Calculated properties

| formula | symmetry | case | method | result |
|---|---|---|---|---|
| Au2CuGa4 | C2/m | under an applied pressure of 1 GPa | PBEsol | volume 17 Å^3/atom |
| Bi3Cd4Cs | P4/mmm | +1.2% uniaxial deformation along [110] | r2SCAN-L | calculated band gap 0.0 eV |